{"formula": "isolated neutral Cd–Bi atom pair", "case": "most stable electronic state found, plus sign indicates excess positive charge on the Bi side", "xc": "scalar-relativistic r2SCAN", "electric dipole moment μ(r = 0.9 Å) [D]": -6.40, "electric dipole moment μ(r = 1 Å) [D]": -0.72, "electric dipole moment μ(r = 1.1 Å) [D]": 0.39, "electric dipole moment μ(r = 1.2 Å) [D]": 0.05, "electric dipole moment μ(r = 1.3 Å) [D]": 0.38, "electric dipole moment μ(r = 1.4 Å) [D]": 0.00}
{"formula": "gaseous Fe(tfac)2", "case": "tfac: trifluoroacetylacetonato", "xc": "PBE0-D3(BJ)", "total dipole moment [D]": 4.12, "highest occupied molecular orbital (HOMO) energy [eV]": -6.36, "computed E_LUMO − E_HOMO [eV]": 4.17, "zero-point vibrational correction [kJ mol⁻¹]": 473.1, "molar entropy under standard conditions of pressure, 298 K [J/(mol K)]": 661, "harmonic wavenumber of the strongest infrared band [cm-1]": 1654}
{"formula": "gaseous PtMe2(cod)", "case": "name: (1,5-cyclooctadiene)dimethylplatinum", "xc": "ωB97M-V without VV10//ωB97X-D3(BJ)", "total dipole moment [D]": 3.97}
{"formula": "gaseous Pt(SiHCl2)Cl(CO)2", "xc": "ωB97X-D3(BJ)", "permanent dipole moment [D]": 4.54}
{"formula": "isolated neutral Ni–Br atom pair", "case": "most stable electronic state found, plus sign indicates excess positive charge on the Br side", "xc": "scalar-relativistic r2SCAN", "electric dipole moment μ(r = 0.6 Å) [D]": -0.39, "electric dipole moment μ(r = 0.7 Å) [D]": 0.14, "electric dipole moment μ(r = 0.8 Å) [D]": 1.42, "electric dipole moment μ(r = 0.9 Å) [D]": 0.56, "electric dipole moment μ(r = 1 Å) [D]": -0.37, "electric dipole moment μ(r = 1.1 Å) [D]": -0.71}
{"formula": "gaseous Mo(Si(OSiH3)3)Cl4", "xc": "ωB97X-D3(BJ)", "permanent dipole moment [D]": 3.85}
{"formula": "gaseous HfCp(NMe2)3", "case": "name: (cyclopentadienyl)tris(dimethylamido)hafnium", "xc": "ωB97M-V without VV10//ωB97X-D3(BJ)", "total dipole moment [D]": 0.35}
{"formula": "gaseous NiI2", "xc": "PBE0-D3(BJ)", "total dipole moment [D]": 0.01, "highest occupied molecular orbital (HOMO) energy [eV]": -7.96, "computed E_LUMO − E_HOMO [eV]": 3.51, "zero-point vibrational correction [kJ mol⁻¹]": 3.7, "molar entropy under standard conditions of pressure, 298 K [J/(mol K)]": 319, "harmonic wavenumber of the strongest infrared band [cm-1]": 355}
{"formula": "gaseous Ga(OMe)", "case": "name: methoxogallium", "xc": "ωB97M-V without VV10//ωB97X-D3(BJ)", "total dipole moment [D]": 0.88}
{"formula": "gaseous V(NtBu)(OH)3", "xc": "PBE0-D3(BJ)", "total dipole moment [D]": 5.01, "highest occupied molecular orbital (HOMO) energy [eV]": -7.87, "computed E_LUMO − E_HOMO [eV]": 6.56, "zero-point vibrational correction [kJ mol⁻¹]": 441.0, "molar entropy under standard conditions of pressure, 298 K [J/(mol K)]": 445, "harmonic wavenumber of the strongest infrared band [cm-1]": 654}
{"formula": "gaseous P(vinyl)3", "case": "name: trivinylphosphine", "xc": "ωB97M-V without VV10//ωB97X-D3(BJ)", "total dipole moment [D]": 0.99}
{"formula": "isolated neutral Ar–As atom pair", "case": "most stable electronic state found, plus sign indicates excess positive charge on the As side", "xc": "scalar-relativistic r2SCAN", "electric dipole moment μ(r = 1.1 Å) [D]": -3.67, "electric dipole moment μ(r = 1.2 Å) [D]": -3.83, "electric dipole moment μ(r = 1.3 Å) [D]": -3.92, "electric dipole moment μ(r = 1.4 Å) [D]": -3.94, "electric dipole moment μ(r = 1.5 Å) [D]": -3.89, "electric dipole moment μ(r = 1.6 Å) [D]": -3.79}
{"formula": "gaseous Ti(OMe)", "case": "name: methoxotitanium", "xc": "ωB97M-V without VV10//ωB97X-D3(BJ)", "remark": "a ground state's spin is unsure", "total dipole moment [D]": 0.80}
{"formula": "isolated neutral O–Co atom pair", "case": "most stable electronic state found, plus sign indicates excess positive charge on the Co side", "xc": "scalar-relativistic r2SCAN", "electric dipole moment μ(r = 0.9 Å) [D]": -1.43, "electric dipole moment μ(r = 1 Å) [D]": -0.74, "electric dipole moment μ(r = 1.1 Å) [D]": 0.16, "electric dipole moment μ(r = 1.2 Å) [D]": 1.12, "electric dipole moment μ(r = 1.3 Å) [D]": 2.07, "electric dipole moment μ(r = 1.4 Å) [D]": 2.86}
{"formula": "gaseous PMe2", "xc": "PBE0-D3(BJ)", "total dipole moment [D]": 1.52, "highest occupied molecular orbital (HOMO) energy [eV]": -5.94, "computed E_LUMO − E_HOMO [eV]": 3.81, "zero-point vibrational correction [kJ mol⁻¹]": 193.1, "molar entropy under standard conditions of pressure, 298 K [J/(mol K)]": 293, "harmonic wavenumber of the strongest infrared band [cm-1]": 967}
{"formula": "isolated neutral F–La atom pair", "case": "most stable electronic state found, plus sign indicates excess positive charge on the La side", "xc": "scalar-relativistic r2SCAN", "remark": "the basis may hold a barely bound electron too tightly", "electric dipole moment μ(r = 0.35 Å) [D]": 1.27}